SnSr2Ba3S6 (C2) was studied in SOGGA, where its energy of mixing from Ba5SnS6 and Sr5SnS6 in the C2/m structure equals 7.550 meV/atom. SnSr4BaS6 (C2/m) was studied in DFT-HSE06, where its energy of mixing from Ba5SnS6 and Sr5SnS6 in the C2/m structure equals 7.526 meV/atom. Ba2Sr3SnS6 (C2) was studied in DFT-r2SCAN, where its energy of mixing from Ba5SnS6 and Sr5SnS6 in the C2/m structure equals 9.194 meV/atom.